Calculated properties

saturated AlN(10-10) with one Al–OH bond per topmost Al and one N–H bond per topmost N, band of the N-H stretch of weakly hydrogen-bonded NH bonded to three Al (one mode per cell) at the reacting site before the step O-H* + HfCl4 → O-HfCl3* + HCl, simulation cell of 0.9 nm²
functional: rev-vdW-DF2
harmonic wavenumber: 3218 cm⁻¹

a-In2O3, O atom (bonded to 4 In; 3.68 Å from the defect) at interstitial H (charge +1; as a hydroxyl; nearest metals In at 2.4 Å, In at 2.6 Å, In at 2.7 Å, In at 2.9 Å and In at 3.0 Å)
functional: r²SCAN
remark: not checked against measurements; a learned potential made the glass; without the cell's charged background, about 0.2 eV higher per unit of positive charge; with the core hole its sign may differ
O 1s BE shift (initial state only) vs. mean O BE of the defect-free film: 0.17 eV
initial-state O 1s core-level shift (CLS) from the same atom's binding energy in the pristine structure: 0.12 eV

amorphous In-Ga-Zn oxide (In:Ga:Zn = 4:1:1), In atom (neighbours O at 2.05, 2.07, 2.16, 2.19 and 2.29 Å; nearest metal In at 3.16 Å; 1.97 Å from the defect) at an O vacancy (charge +2; the missing O was bonded to 4 In; nearest metals In at 2.0 Å, In at 2.3 Å, In at 2.5 Å, In at 2.6 Å and In at 3.1 Å)
functional: LAK ΔSCF on r²SCAN geometries
remark: not checked against measurements; a learned potential made the glass; includes a lasting rearrangement of the glass; without the cell's charged background, about 0.2 eV higher per unit of positive charge
In 3d chemical shift in binding energy, referenced to the average of all In sites in the defect-free film: 0.33 eV

V substituting for Pd in amorphous Pd80Si20, average over sites
functional: RPBE on r²SCAN geometries
remark: not checked against measurements; a learned potential made the glass; some hops differ from the host atom's; sites were chosen for an easy hop of the host's atom
impurity–vacancy binding energy with a neighboring V_Pd (positive values mean attraction): -0.14 eV

α-AlF3(01-12), six-coordinated site, reaction Al* + 3 F* + 2 SiI4(g) → Al vacancy + AlFI2(g) + 2 SiFI3(g) at a top Al atom (originally bonded to 6 F), cell area 1.92 nm²
functional: ωB97M-V//r²SCAN+rVV10
remark: r2SCAN+rVV10 missed its lab check on which materials etch
overall energy of reaction per atom etched: 5.02 eV

a-GaZnO (Ga:Zn = 5:1), O atom (of a hydroxyl; neighbours Ga at 1.89 Å (which has 5 O), Ga at 1.90 Å (5 O); H at 1.004 Å; 1.0 Å from the defect) at interstitial H (charge +1; as a hydroxyl; nearest metals Zn at 2.4 Å, Ga at 2.6 Å, Ga at 2.6 Å, Zn at 2.8 Å and Zn at 2.8 Å), broadened by 1 eV, energy scale aligned to the experimental peak of ZnO
functional: r²SCAN with half a core hole
remark: not checked against measurements; a learned potential made the glass
peak absorption cross section at the oxygen K edge (1st peak out of 3): 0.79 Mb
σ_peak (O K-edge, 2nd of 3 peaks): 1.36 Mb
O K-edge absorption cross section at the 3rd of 3 peaks: 1.17 Mb

amorphous In-Ga-Zn oxide (In:Ga:Zn = 3:1:2), In atom (with a share of the trapped electrons; neighbours O at 2.17, 2.18, 2.19 and 2.20 Å; H at 2.41 Å; nearest metal Ga at 2.71 Å; 2.07 Å from the defect) at an O vacancy with one H 2.3 Å away (charge -1; as H on metal; the missing O was bonded to 3 In and 1 Ga; the metals nearest to the vacant site are Ga at 1.8 Å, In at 2.1 Å, In at 2.3 Å, In at 2.7 Å and Zn at 3.0 Å)
functional: r²SCAN
remark: such values missed their lab check, which had only other elements; a learned potential made the glass; the structure isn't a minimum in HSE06; it may ionize in a larger cell; metals trap two of the electrons, and in HSE06 such forms are almost never as stable as charge +1
¹¹⁵In quadrupolar coupling constant C_Q: 207 MHz
asymmetry parameter η of the electric field gradient tensor: 0.69

interstitial fluorine near the interface between amorphous HfO2 and the underlying amorphous InGaZn4O7, depth of 1.9 Å in amorphous HfO2 from interface 1, 3 Hf neighbor(s) in charge state +1, 4 Hf neighbor(s) in charge state -1
functional: HISS
remark: one site in one model; includes a wider rearrangement of the stack; involves a charge at which the stack's own anions bond to each other; the defect moves or rebonds away from this site; the same calculation in HSE06 missed its lab check
+1/-1 trap level above the valence band edge of amorphous InGaZn4O7: 1.85 eV

an interstitial O2 molecule in amorphous Ga-Zn oxide (Ga:Zn = 1:2), at a site beside a void where it rests at charge 0 as a triplet O2 molecule, with O bonded to Zn at 2.46 Å, and O bonded to Zn at 2.36 Å
functional: HISS
remark: a learned potential made the glass; not checked against measurements, and a related check on crystals missed; one site in one model
correlation energy U: 0.56 eV

near-interface Ga dangling bond with three N back-bonds at HfO2/GaN(0001), 0.7 Å into the GaN from interface 1, the Ga face, (0001), of GaN against HfO2, total charge 0, reaction: Ga-H + HF → Ga-F + H2
functional: RPBE
remark: one path at one site in one model; not checked against measurements
energy of the initial state with respect to a lone neutral passivated site and a free HF molecule: 0.62 eV
transition-state energy relative to the isolated neutral passivated site and gas-phase HF: 1.25 eV
FS energy vs. lone neutral passivated center and HF(g): 0.18 eV
E(separated products) − E(separated reactants): -0.75 eV

a-In–Ga–Zn–O with cation ratio In:Ga:Zn = 2:1:2, O atom (bonded to 2 Ga and 2 Zn; 3.55 Å from the defect) at an O vacancy holding one H (charge -1; as H on metal; the missing O was bonded to 1 In, 1 Ga and 1 Zn; nearest metals Ga at 1.8 Å, Zn at 1.9 Å, Zn at 2.5 Å, In at 2.7 Å and Ga at 3.6 Å)
functional: r²SCAN
remark: not checked against measurements; a learned potential made the glass; it may ionize in a larger cell; metals trap two of the electrons, and in HSE06 such forms are almost never as stable as charge +1; without the cell's charged background, about 0.2 eV higher per unit of positive charge; with the core hole its sign may differ
O 1s BE shift (initial state only) vs. mean O BE of the defect-free film: -0.10 eV
initial-state O 1s core-level shift (CLS) from the same atom's binding energy in the pristine structure: -0.26 eV

the gas-phase ligand exchange WH2F4 + AlH3 → WH3F3 + AlH2F
functional: transition-state theory with Eckart tunneling on ωB97M-V//ωB97X-D3(BJ)
remark: not checked against measurements; in ωB97M-V at 300 °C it's limited by collisions, so only an upper bound; part of the path wasn't followed, so the barrier may be higher; overstated, as the saddle lies below the reactants; the pair may be trapped as a complex
decadic logarithm of the reaction rate constant in cm³ per molecule per second at 100 °C in the high-pressure limit: -9.4
decadic logarithm of the reaction rate constant in cm³ per molecule per second at 200 °C in the high-pressure limit: -9.3
decadic logarithm of the reaction rate constant in cm³ per molecule per second at 300 °C in the high-pressure limit: -9.4
decadic logarithm of the reaction rate constant in cm³ per molecule per second at 400 °C in the high-pressure limit: -9.7

RhF2 adsorbed on Al/Rh-terminated RhAl(110) precovered with 5.9 Al(CH3) per nm², 1.01 nm² cell
functional: rev-vdW-DF2
remark: the layer rearranges into a higher form than its reference, and a lower one may exist
adsorbate net charge from Bader charge analysis: -1.48 e
ΔWF on adsorption: 0.23 eV
highest harmonic vibrational frequency of the adsorbate: 419 cm⁻¹

Mo-site Ni at the commensurate tetragonal MoSi2(110)/TiN(111) heterointerface, Ti-terminated on the TiN side, solute on the most open Mo site, one per 0.71 nm², 4:9 cell match, 0.1° rotation, TiN strain 0.9% and 0.6%
functional: r²SCAN
remark: not checked against measurements; an idealized interface, with no sites tried inside the TiN
energy change on moving the solute from a substitutional site in bulk MoSi2 to the segregation site: -2.30 eV

Pt(111) (clean surface), C atom (bonded to 3 H and N; one of 6 alike) of intact adsorbed HfCp(NMe2)3, coverage 0.94 × 10¹⁴ cm⁻²
functional: PBEsol ΔSCF on r²SCAN+rVV10 geometries
remark: its lab check passed, but had no case like this
E_B(C 1s) (E_F = 0, calibrated to one experimental line): 285.11 eV

wurtzite zinc monoxide, Sb_Zn, total spin moment of 1 μB in the +2 charge state and 0 μB in the +1 charge state
functional: r²SCAN
remark: one charge is never the lowest (negative U); this method missed its lab check
(2+/+) thermodynamic transition level above the valence band edge: 0.46 eV
(2+/+) thermodynamic transition level below the conduction band edge: 0.80 eV